| compound | symmetry | system | functional | result |
|---|---|---|---|---|
| RuAl | Pm-3m | H-O pair (interstitial H and interstitial O), CsCl type structure, 108-site supercell, 2.99 Å apart, sharing no host neighbours, H beside 2 Ru and 2 Al, O beside 2 Al and 2 Ru | r2SCAN meta-GGA | change in the relaxation volume on pairing 0.1 Å³; largest displacement of a host atom 0.33 Å; Bader charge of H -0.50 e; shortest H-Ru distance 1.66 Å; Bader charge of O -1.42 e; shortest O-Al distance 1.81 Å |
| Ag | #225 | In_Ag–Ni_Ag defect pair, supercell of 108 sites, pair distance 2.76 Å, ideal sites 2.90 Å apart, 4 shared host neighbours | r2SCAN meta-GGA | change in the relaxation volume on pairing 0.5 Å³; largest displacement of a host atom 0.06 Å; Bader charge of In 0.47 e; shortest In-Ag distance 2.86 Å; displacement of In off the lattice site 0.11 Å; Bader charge of Ni 0.02 e |